First-principles data

InGaZnO4 (amorphous, quench rate = 3 K/ps), O atom (bonded to 2 In and 1 Ga; 2.97 Å from the defect) at interstitial H (charge -1; as a hydroxyl; nearest metals In at 2.3 Å, Ga at 2.5 Å, In at 2.5 Å, Ga at 2.8 Å and Zn at 3.0 Å) by HSE06 on r2SCAN geometries (remark: such values missed their lab check; a learned potential made the glass; metals trap two of the electrons, and in HSE06 such forms are almost never as stable as charge +1) → ¹⁷O quadrupolar coupling constant C_Q 5.14 MHz